| Crystal | System | Functional | Remark | Scatter (1σ) of the core-level In 3d binding-energy shift (over 32 sites where that is In) [eV] | Scatter (1σ) of the core-level Zn 2p binding-energy shift (over 16 sites where that is Zn) [eV] |
|---|---|---|---|---|---|
| In-Zn-O in the amorphous phase (In:Zn at. ratio 1:2) | metal with a share of the trapped electrons at interstitial H (charge -1; with two electrons trapped on metals) | HSE06 ΔSCF on r2SCAN geometries | not checked against measurements; a learned potential made the glass; most sites may ionize in a larger cell; most sites include a lasting rearrangement of the glass; most sites are probably less stable than at charge +1 | 0.29 | 0.38 |